According to r²SCAN+rVV10 with HSE06 band edges, the WTeS/WSSe vdW heterojunction has an electron barrier from the lower sheet into the upper of -1.025 eV.
According to r²SCAN+rVV10 with HSE06 band edges, the PtS₂/MoO₃ vdW heterojunction (remark: unreliable, as it has next to no gap) has an electron barrier from the lower sheet into the upper of 2.162 eV.
According to r²SCAN+rVV10 with HSE06 band edges, the HgI₂/ZrS₃ vdW heterojunction has an electron barrier from the lower sheet into the upper of 0.692 eV.
At the r²SCAN+rVV10 with HSE06 band edges level, the MoSe₂/GaS vdW heterojunction shows an electron barrier from the lower sheet into the upper of -0.301 eV.
According to r²SCAN+rVV10 with HSE06 band edges, the PtTeSe/Cu₂WS₄ vdW heterojunction has an electron barrier from the lower sheet into the upper of -0.659 eV.
At the r²SCAN+rVV10 with HSE06 band edges level, the GeH/SiH vdW heterojunction shows an electron barrier from the lower sheet into the upper of -0.510 eV.
At the r²SCAN+rVV10 with HSE06 band edges level, the ZrSe₂/HfNBr vdW heterojunction shows an electron barrier from the lower sheet into the upper of -0.898 eV.
According to r²SCAN+rVV10 with HSE06 band edges, the SnS₂/WSeTe vdW heterojunction (remark: unreliable, as it has next to no gap) has an electron barrier from the lower sheet into the upper of -1.502 eV.